Relaxed structures from a DFT study of these cases, among others:
- the reaction NH2(surface) + HCl(g) → Cl(surface) + NH3(g) on AlN(10-10), with one NH2 on each top Al and one H on each top N, after replacing 1.1 NH2 per nm² by Cl
- the reaction NH2(surface) + 1/2 Cl2(g) → Cl(surface) + 1/2 N2(g) + H2(g) on AlN(10-10), with one NH2 on each top Al and one H on each top N, after replacing 1.1 NH2 per nm² by Cl
- the reaction NH2(surface) + HCl(g) → Cl(surface) + NH3(g) on AlN(10-10), with one NH2 on each top Al and one H on each top N, after replacing 2.2 NH2 per nm² by Cl
- the reaction NH2(surface) + 1/2 Cl2(g) → Cl(surface) + 1/2 N2(g) + H2(g) on AlN(10-10), with one NH2 on each top Al and one H on each top N, after replacing 2.2 NH2 per nm² by Cl
- the reaction NH2(surface) + HCl(g) → Cl(surface) + NH3(g) on AlN(10-10), with one NH2 on each top Al and one H on each top N, after replacing 4.3 NH2 per nm² by Cl
- the reaction NH2(surface) + 1/2 Cl2(g) → Cl(surface) + 1/2 N2(g) + H2(g) on AlN(10-10), with one NH2 on each top Al and one H on each top N, after replacing 4.3 NH2 per nm² by Cl
- the removal of one surface atom as AlCl3(g) on AlN(10-10), with one NH2 on each top Al and one H on each top N, after replacing 4.3 NH2 per nm² by Cl
- the reaction NH2(surface) + HCl(g) → Cl(surface) + NH3(g) on AlN(10-10), with one NH2 on each top Al and one H on each top N, after replacing 6.5 NH2 per nm² by Cl

They can include metastable forms and reference structures, such as a clean host or a free molecule. Learned potentials proposed many of the starting structures, and made any amorphous part.

The surface at one coverage (Al48ClH34N59), relaxed in r2SCAN+rVV10 with the first 72 atoms held:
142
Lattice="10.556 0 0 -4.6852 8.7729 0 0 0 34" pbc="T T F"
H 1.182 0.505 2
H 3.919 1.971 2
H 6.657 3.428 2
H -1.161 4.895 2
H 1.577 6.352 2
H 4.315 7.818 2
H 2.739 0.37 2.476
H 5.476 1.83 2.475
H 8.215 3.294 2.476
H 0.396 4.754 2.475
H 3.135 6.218 2.476
H 5.872 7.679 2.476
N 1.778 0.233 2.77
N 4.515 1.695 2.77
N 7.253 3.156 2.77
N -0.566 4.62 2.77
N 2.173 6.081 2.771
N 4.91 7.544 2.77
H 8.093 1.277 3.665
H 0.274 2.738 3.665
H 3.012 4.201 3.665
H 5.75 5.662 3.665
H -2.068 7.125 3.665
H 0.67 8.586 3.665
Al 1.391 0.721 4.49
Al 4.128 2.183 4.49
Al 6.866 3.645 4.49
Al -0.952 5.107 4.49
Al 1.786 6.569 4.49
Al 4.524 8.031 4.49
N 8.298 0.921 4.607
N 0.48 2.384 4.607
N 3.218 3.846 4.607
N 5.956 5.308 4.607
N -1.863 6.77 4.607
N 0.875 8.232 4.607
N 3.023 0.95 5.423
N 5.761 2.412 5.423
N -2.057 3.875 5.423
N 0.681 5.337 5.423
N 3.418 6.799 5.423
N -4.4 8.261 5.423
Al 6.633 0.752 5.457
Al 9.371 2.214 5.457
Al 1.553 3.676 5.457
Al 4.29 5.138 5.457
Al 7.028 6.6 5.457
Al -0.79 8.062 5.457
Al 0.003 0.001 7.213
N 6.924 0.212 7.232
Al 2.741 1.463 7.213
N -0.894 1.674 7.232
Al 5.479 2.925 7.213
N 1.843 3.136 7.232
Al -2.339 4.387 7.213
N 4.581 4.598 7.232
Al 0.398 5.849 7.213
N -3.237 6.06 7.232
Al 3.136 7.311 7.213
N -0.499 7.522 7.232
Al 5.278 0.001 8.131
N 1.648 0.213 8.116
Al 8.016 1.463 8.131
N 4.386 1.676 8.116
Al 0.198 2.925 8.131
N 7.124 3.138 8.116
Al 2.936 4.387 8.131
N -0.694 4.6 8.116
Al 5.673 5.849 8.131
N 2.043 6.062 8.116
Al -2.145 7.311 8.131
N 4.781 7.524 8.116
Al 1.369 0.732 9.906
N 8.295 0.944 9.923
Al 4.109 2.193 9.906
N 0.475 2.407 9.925
Al 6.845 3.656 9.905
N 3.216 3.868 9.921
Al -0.973 5.118 9.906
N 5.954 5.332 9.918
Al 1.765 6.581 9.905
N -1.866 6.792 9.919
Al 4.502 8.041 9.907
N 0.871 8.255 9.919
Al 6.647 0.73 10.824
N 3.012 0.944 10.803
Al 9.384 2.191 10.824
N 5.755 2.406 10.801
Al 1.573 3.658 10.82
N -2.063 3.865 10.806
Al 4.309 5.12 10.823
N 0.674 5.328 10.804
Al -3.511 6.581 10.821
N 3.409 6.791 10.804
Al -0.774 8.043 10.821
N -4.409 8.256 10.808
Al 10.542 0.012 12.587
N 6.927 0.212 12.61
Al 2.733 1.479 12.582
N -0.889 1.677 12.63
Al 5.461 2.944 12.579
N 1.849 3.141 12.618
Al 8.194 4.41 12.579
N 4.595 4.609 12.608
Al 0.388 5.876 12.579
N -3.229 6.069 12.608
Al 3.118 7.327 12.583
N -0.493 7.527 12.606
N 1.653 0.189 13.43
N 4.395 1.644 13.417
N 7.128 3.116 13.426
N -0.689 4.581 13.426
N 2.052 6.029 13.43
N 4.782 7.501 13.43
Al 0.207 2.932 13.492
Al 5.696 5.841 13.547
Al -2.121 7.292 13.542
Al 0.609 8.758 13.55
Al 8.018 1.441 13.557
Al 2.974 4.368 13.558
H 4.182 2.058 14.341
H 1.509 0.504 14.393
H 6.92 3.462 14.372
H -0.896 4.925 14.373
H 1.843 6.366 14.378
H 4.57 7.859 14.372
N 3.435 3.832 15.222
N 8.315 0.905 15.279
N 6.083 5.379 15.267
N -1.746 6.807 15.258
N 0.955 8.233 15.264
Cl 0.553 2.514 15.604
H 4.347 4.072 15.59
H 7.049 5.472 15.562
H -0.788 6.941 15.564
H 1.916 8.282 15.58
H 9.18 1.213 15.704
H 7.589 1.098 15.957
H 2.791 3.642 15.973
H 5.497 5.653 16.044
H -2.354 7.048 16.029
H 0.367 8.532 16.03

The surface at one coverage (Al48Cl2H32N58), relaxed in r2SCAN+rVV10 with the first 72 atoms held:
140
Lattice="10.556 0 0 -4.6852 8.7729 0 0 0 34" pbc="T T F"
H 1.182 0.505 2
H 3.919 1.971 2
H 6.657 3.428 2
H -1.161 4.895 2
H 1.577 6.352 2
H 4.315 7.818 2
H 2.739 0.37 2.476
H 5.476 1.83 2.475
H 8.215 3.294 2.476
H 0.396 4.754 2.475
H 3.135 6.218 2.476
H 5.872 7.679 2.476
N 1.778 0.233 2.77
N 4.515 1.695 2.77
N 7.253 3.156 2.77
N -0.566 4.62 2.77
N 2.173 6.081 2.771
N 4.91 7.544 2.77
H 8.093 1.277 3.665
H 0.274 2.738 3.665
H 3.012 4.201 3.665
H 5.75 5.662 3.665
H -2.068 7.125 3.665
H 0.67 8.586 3.665
Al 1.391 0.721 4.49
Al 4.128 2.183 4.49
Al 6.866 3.645 4.49
Al -0.952 5.107 4.49
Al 1.786 6.569 4.49
Al 4.524 8.031 4.49
N 8.298 0.921 4.607
N 0.48 2.384 4.607
N 3.218 3.846 4.607
N 5.956 5.308 4.607
N -1.863 6.77 4.607
N 0.875 8.232 4.607
N 3.023 0.95 5.423
N 5.761 2.412 5.423
N -2.057 3.875 5.423
N 0.681 5.337 5.423
N 3.418 6.799 5.423
N -4.4 8.261 5.423
Al 6.633 0.752 5.457
Al 9.371 2.214 5.457
Al 1.553 3.676 5.457
Al 4.29 5.138 5.457
Al 7.028 6.6 5.457
Al -0.79 8.062 5.457
Al 0.003 0.001 7.213
N 6.924 0.212 7.232
Al 2.741 1.463 7.213
N -0.894 1.674 7.232
Al 5.479 2.925 7.213
N 1.843 3.136 7.232
Al -2.339 4.387 7.213
N 4.581 4.598 7.232
Al 0.398 5.849 7.213
N -3.237 6.06 7.232
Al 3.136 7.311 7.213
N -0.499 7.522 7.232
Al 5.278 0.001 8.131
N 1.648 0.213 8.116
Al 8.016 1.463 8.131
N 4.386 1.676 8.116
Al 0.198 2.925 8.131
N 7.124 3.138 8.116
Al 2.936 4.387 8.131
N -0.694 4.6 8.116
Al 5.673 5.849 8.131
N 2.043 6.062 8.116
Al -2.145 7.311 8.131
N 4.781 7.524 8.116
Al 1.37 0.733 9.905
N 8.296 0.943 9.919
Al 4.107 2.193 9.907
N 0.476 2.407 9.916
Al 6.845 3.657 9.905
N 3.214 3.867 9.921
Al -0.972 5.116 9.908
N 5.949 5.331 9.923
Al 1.764 6.581 9.906
N -1.865 6.791 9.923
Al 4.505 8.041 9.907
N 0.871 8.257 9.921
Al 6.652 0.734 10.818
N 3.016 0.941 10.805
Al -1.168 2.196 10.821
N 5.754 2.407 10.807
Al 1.566 3.656 10.822
N 8.487 3.868 10.803
Al 4.303 5.115 10.823
N 0.674 5.333 10.805
Al -3.51 6.58 10.823
N 3.409 6.79 10.805
Al -0.775 8.041 10.822
N -4.403 8.253 10.801
Al -0.008 0.028 12.577
N 6.926 0.217 12.612
Al 2.719 1.483 12.581
N -0.884 1.683 12.6
Al 5.469 2.943 12.586
N 1.845 3.138 12.604
Al -2.348 4.397 12.587
N 4.585 4.598 12.624
Al 0.381 5.86 12.587
N -3.235 6.057 12.619
Al 3.121 7.331 12.582
N -0.49 7.529 12.619
N 1.66 0.184 13.429
N 4.39 1.658 13.422
N 7.135 3.103 13.435
N -0.687 4.569 13.421
N 2.051 6.039 13.43
N 4.793 7.5 13.409
Al 5.285 0.01 13.492
Al 5.674 5.856 13.495
Al 8.054 1.433 13.554
Al 0.214 2.913 13.551
Al 2.94 4.355 13.554
Al -2.124 7.284 13.566
H -0.898 4.991 14.344
H 4.575 7.907 14.338
H 1.444 0.503 14.381
H 4.173 2.013 14.366
H 6.986 3.407 14.401
H 1.899 6.345 14.396
N 8.496 0.876 15.21
N -1.748 6.681 15.229
N 0.536 2.412 15.271
N 3.218 3.798 15.264
H 9.401 1.129 15.588
H 1.49 2.358 15.602
Cl 5.954 5.395 15.602
Cl 0.923 8.394 15.601
H 4.056 4.118 15.73
H -2.486 6.374 15.845
H -1.039 7.141 15.781
H 7.849 0.657 15.949
H 2.461 3.919 15.923
H -0.036 2.748 16.034

The surface at one coverage (Al48Cl4H28N56), relaxed in r2SCAN+rVV10 with the first 72 atoms held:
136
Lattice="10.556 0 0 -4.6852 8.7729 0 0 0 34" pbc="T T F"
H 1.182 0.505 2
H 3.919 1.971 2
H 6.657 3.428 2
H -1.161 4.895 2
H 1.577 6.352 2
H 4.315 7.818 2
H 2.739 0.37 2.476
H 5.476 1.83 2.475
H 8.215 3.294 2.476
H 0.396 4.754 2.475
H 3.135 6.218 2.476
H 5.872 7.679 2.476
N 1.778 0.233 2.77
N 4.515 1.695 2.77
N 7.253 3.156 2.77
N -0.566 4.62 2.77
N 2.173 6.081 2.771
N 4.91 7.544 2.77
H 8.093 1.277 3.665
H 0.274 2.738 3.665
H 3.012 4.201 3.665
H 5.75 5.662 3.665
H -2.068 7.125 3.665
H 0.67 8.586 3.665
Al 1.391 0.721 4.49
Al 4.128 2.183 4.49
Al 6.866 3.645 4.49
Al -0.952 5.107 4.49
Al 1.786 6.569 4.49
Al 4.524 8.031 4.49
N 8.298 0.921 4.607
N 0.48 2.384 4.607
N 3.218 3.846 4.607
N 5.956 5.308 4.607
N -1.863 6.77 4.607
N 0.875 8.232 4.607
N 3.023 0.95 5.423
N 5.761 2.412 5.423
N -2.057 3.875 5.423
N 0.681 5.337 5.423
N 3.418 6.799 5.423
N -4.4 8.261 5.423
Al 6.633 0.752 5.457
Al 9.371 2.214 5.457
Al 1.553 3.676 5.457
Al 4.29 5.138 5.457
Al 7.028 6.6 5.457
Al -0.79 8.062 5.457
Al 0.003 0.001 7.213
N 6.924 0.212 7.232
Al 2.741 1.463 7.213
N -0.894 1.674 7.232
Al 5.479 2.925 7.213
N 1.843 3.136 7.232
Al -2.339 4.387 7.213
N 4.581 4.598 7.232
Al 0.398 5.849 7.213
N -3.237 6.06 7.232
Al 3.136 7.311 7.213
N -0.499 7.522 7.232
Al 5.278 0.001 8.131
N 1.648 0.213 8.116
Al 8.016 1.463 8.131
N 4.386 1.676 8.116
Al 0.198 2.925 8.131
N 7.124 3.138 8.116
Al 2.936 4.387 8.131
N -0.694 4.6 8.116
Al 5.673 5.849 8.131
N 2.043 6.062 8.116
Al -2.145 7.311 8.131
N 4.781 7.524 8.116
Al 1.374 0.733 9.907
N 8.297 0.945 9.921
Al 4.112 2.187 9.914
N 0.473 2.404 9.921
Al 6.843 3.654 9.907
N 3.215 3.865 9.922
Al -0.969 5.12 9.907
N 5.954 5.331 9.921
Al 1.769 6.574 9.914
N -1.87 6.791 9.921
Al 4.5 8.04 9.907
N 0.872 8.251 9.922
Al 6.646 0.733 10.816
N 3.008 0.938 10.801
Al -1.172 2.196 10.807
N 5.764 2.41 10.8
Al 1.567 3.658 10.816
N -2.064 3.868 10.808
Al 4.303 5.119 10.816
N 0.665 5.325 10.801
Al -3.514 6.583 10.807
N 3.421 6.797 10.8
Al -0.775 8.044 10.816
N -4.407 8.255 10.808
Al -0.01 0.022 12.576
N 6.935 0.207 12.611
Al 2.795 1.487 12.612
N -0.895 1.677 12.621
Al 5.425 2.892 12.612
N 1.844 3.125 12.611
Al -2.353 4.408 12.576
N 4.593 4.593 12.611
Al 0.452 5.874 12.612
N -3.237 6.064 12.621
Al 3.083 7.279 12.612
N -0.499 7.511 12.611
N 1.653 0.194 13.422
N 4.399 1.649 13.448
N 7.135 3.122 13.422
N -0.689 4.581 13.422
N 2.056 6.036 13.448
N 4.792 7.508 13.422
Al 5.25 0.055 13.464
Al 8.006 1.457 13.478
Al 0.209 2.93 13.477
Al 2.908 4.441 13.463
Al 5.664 5.843 13.478
Al -2.134 7.317 13.477
H 1.507 0.485 14.393
H 6.975 3.405 14.393
H -0.836 4.871 14.393
H 4.632 7.792 14.393
H 3.781 2.813 14.996
H 1.439 7.199 14.994
N 3.301 3.703 15.224
N 0.958 8.088 15.223
Cl 8.203 0.989 15.597
Cl 0.486 2.506 15.597
Cl 5.86 5.376 15.597
Cl -1.856 6.892 15.597
H 2.466 3.481 15.764
H 3.94 4.276 15.771
H 0.124 7.866 15.763
H 1.598 8.662 15.771

The surface at one coverage (Al48Cl6H24N54), relaxed in r2SCAN+rVV10 with the first 72 atoms held:
132
Lattice="10.556 0 0 -4.6852 8.7729 0 0 0 34" pbc="T T F"
H 1.182 0.505 2
H 3.919 1.971 2
H 6.657 3.428 2
H -1.161 4.895 2
H 1.577 6.352 2
H 4.315 7.818 2
H 2.739 0.37 2.476
H 5.476 1.83 2.475
H 8.215 3.294 2.476
H 0.396 4.754 2.475
H 3.135 6.218 2.476
H 5.872 7.679 2.476
N 1.778 0.233 2.77
N 4.515 1.695 2.77
N 7.253 3.156 2.77
N -0.566 4.62 2.77
N 2.173 6.081 2.771
N 4.91 7.544 2.77
H 8.093 1.277 3.665
H 0.274 2.738 3.665
H 3.012 4.201 3.665
H 5.75 5.662 3.665
H -2.068 7.125 3.665
H 0.67 8.586 3.665
Al 1.391 0.721 4.49
Al 4.128 2.183 4.49
Al 6.866 3.645 4.49
Al -0.952 5.107 4.49
Al 1.786 6.569 4.49
Al 4.524 8.031 4.49
N 8.298 0.921 4.607
N 0.48 2.384 4.607
N 3.218 3.846 4.607
N 5.956 5.308 4.607
N -1.863 6.77 4.607
N 0.875 8.232 4.607
N 3.023 0.95 5.423
N 5.761 2.412 5.423
N -2.057 3.875 5.423
N 0.681 5.337 5.423
N 3.418 6.799 5.423
N -4.4 8.261 5.423
Al 6.633 0.752 5.457
Al 9.371 2.214 5.457
Al 1.553 3.676 5.457
Al 4.29 5.138 5.457
Al 7.028 6.6 5.457
Al -0.79 8.062 5.457
Al 0.003 0.001 7.213
N 6.924 0.212 7.232
Al 2.741 1.463 7.213
N -0.894 1.674 7.232
Al 5.479 2.925 7.213
N 1.843 3.136 7.232
Al -2.339 4.387 7.213
N 4.581 4.598 7.232
Al 0.398 5.849 7.213
N -3.237 6.06 7.232
Al 3.136 7.311 7.213
N -0.499 7.522 7.232
Al 5.278 0.001 8.131
N 1.648 0.213 8.116
Al 8.016 1.463 8.131
N 4.386 1.676 8.116
Al 0.198 2.925 8.131
N 7.124 3.138 8.116
Al 2.936 4.387 8.131
N -0.694 4.6 8.116
Al 5.673 5.849 8.131
N 2.043 6.062 8.116
Al -2.145 7.311 8.131
N 4.781 7.524 8.116
Al 1.371 0.731 9.909
N 8.294 0.943 9.918
Al 4.109 2.193 9.909
N 0.476 2.405 9.918
Al 6.846 3.655 9.909
N 3.214 3.867 9.918
Al -0.972 5.118 9.909
N 5.951 5.33 9.918
Al 1.766 6.58 9.909
N -1.867 6.792 9.918
Al 4.504 8.042 9.909
N 0.871 8.254 9.918
Al 6.648 0.731 10.818
N 3.017 0.943 10.809
Al -1.17 2.193 10.818
N 5.755 2.405 10.809
Al 1.568 3.655 10.818
N -2.064 3.867 10.808
Al 4.306 5.117 10.817
N 0.674 5.33 10.809
Al -3.512 6.579 10.818
N 3.412 6.792 10.809
Al -0.775 8.042 10.818
N -4.406 8.254 10.809
Al -0.008 0.018 12.592
N 6.926 0.21 12.606
Al 2.73 1.48 12.592
N -0.892 1.673 12.606
Al 5.468 2.942 12.592
N 1.846 3.135 12.606
Al -2.351 4.404 12.592
N 4.584 4.597 12.606
Al 0.387 5.867 12.592
N -3.235 6.059 12.606
Al 3.125 7.329 12.592
N -0.497 7.521 12.606
N 1.662 0.186 13.428
N 4.399 1.648 13.427
N 7.137 3.11 13.428
N -0.681 4.572 13.427
N 2.057 6.034 13.428
N 4.794 7.497 13.427
Al 8.026 1.445 13.526
Al 0.208 2.908 13.526
Al 2.946 4.37 13.526
Al 5.683 5.833 13.526
Al -2.135 7.294 13.526
Al 0.603 8.757 13.526
H 1.498 0.493 14.396
H 4.236 1.954 14.395
H 6.974 3.416 14.396
H -0.845 4.879 14.395
H 1.893 6.341 14.396
H 4.631 7.803 14.395
Cl 8.299 0.934 15.559
Cl 0.478 2.401 15.56
Cl 3.218 3.857 15.559
Cl 5.953 5.326 15.56
Cl -1.862 6.781 15.559
Cl 0.873 8.25 15.56
